When CaNi2O4 (C2/m, #12) is calculated with r2SCAN+U, the volume per atom is 11.2 Å³ per atom.
We ran r2SCAN+rVV10 on neptunocene (C16H16Np) and found that its volume per atom is 9.3 Å³ per atom.
We ran DFT (r2SCAN) on Co2Rh3Pt2 (Cmmm, #65) and found that its volume per atom is 13.8 Å³ per atom.
We ran DFT (r2SCAN) on Tl3Mg2SbS6 (C2/m, #12) and found that its volume per atom is 23.3 Å³ per atom.